Computed values

When BaCu3O4 in Cmmm (+2.25% uniaxial strain along [001], other dimensions held) is calculated with hybrid DFT (HSE06) (remark: doubtful), the maximum local spin moment is 0.647 μ_B.

When the barium strontium zirconium oxide BaSrZr₂O₆ in No. 225 is calculated with PBE0@PBE (remark: doubtful: the cells may differ in a second way, such as a distortion that only some of them made, so their differences needn't come from the stated change), the calculated electronic band gap is 5.84 eV.

When intermetallic TaTiW₄ in No. 12 ([010] axis strained uniaxially by -0.8%) is calculated with DFT (r2SCAN), the near-Fermi-level density of states (DOS, window half-width ≈ 0.2 eV) is 0.649 states/eV per atom, the strain energy is 1.105 meV per atom and the uniaxial stress σ (positive in tension) is -2.741 GPa.

We ran HSEsol on intermetallic MoCr₄In in No. 216 and found that its calculated electronic band gap is 0.00 eV.

When the rubidium indium thallium selenide RbIn₂TlSe₄ in No. 187 is calculated with rSCAN, the electron effective mass m* is 0.31 m₀.

When intermetallic CuZr in No. 166 is calculated with DFT-PBEsol, the ΔH_f is 0.18 eV atom⁻¹.

We ran DFT (LDA) on Al2TeS4 in C2/m (+1.5% shear strain between [010] and [100]) and found that its calculated electronic band gap is 1.45 eV.

When Na₂MgSiS₄ in No. 121 (constrained to the Na₂MgGeS₄ lattice) is calculated with DFT-PBEsol, the electron effective mass m* is 0.26 m₀.